Simulation summary

Within DFT (r2SCAN), Ba2AlNbO6 (space group Fm-3m) (+2% biaxial strain in the (111) plane, other dimensions held) (remark: doubtful: the result may have an error that comes from the set-up or the analysis) is found to have a hole eff. mass (directional harmonic avg.) of 1.323 m0. orthorhombic Al2NiPtCo4 (space group Cmmm, #65) was studied in PBEsol+SOC, where its calculated bandgap energy equals 0.00 eV. Within BEEF-vdW, tetragonal ZrHf2Ge2 (space group P4/mbm, #127) is found to have a volume of 19.2 Å^3/atom. Within OFR2, chalcopyrite GaCuS2 (space group I-42d, #122) (+1.5% uniaxial strain along [100]) is found to have a calculated bandgap energy of 0.86 eV. In experiments on unstrained GaCuS2 (chalcopyrite, I-42d), the band gap is 2.48 eV (polycrystal, 300 K, direct, photoacoustic spectroscopy). Within SCAN, hexagonal InTi4N3 (space group P63/mmc, #194) (remark: doubtful: it includes the strain energy of another functional's geometry) is found to have an enthalpy of formation of -1.63 eV atom⁻¹. Within DFT (r2SCAN), orthorhombic SnNi5As2 (space group Immm, #71) is found to have a volume of 13.4 Å^3/atom. monoclinic In2Si2S5O (space group Cm, #8) was studied in DFT (PBEsol) (remark: without LO-TO splitting), where its highest Γ-point phonon frequency equals 822 cm-1. Within PET-OMat-S (machine-learned potential), SC16 GaAs is found to have an arithmetic mean of the Voigt and Reuss shear moduli of 36.20 GPa, a Young's modulus (Voigt–Reuss–Hill average) of 89.41 GPa, a C11 of 105.6 GPa, a C12 of 31.48 GPa, a C44 of 35.65 GPa and a νH of 0.235. When GaAs (F-43m) is measured, the shear modulus is 46.6 GPa and the Young's modulus is 116 GPa. When GaAs (sphalerite, F-43m) is measured, the Poisson's ratio is 0.29.